DFT results

Q: What does r²SCAN+rVV10 give for the hafnium zirconium platinum telluride HfZrPtTe$_6$ (space group Cm)?
A: The ΔE$_f$ is -0.8 eV/atom.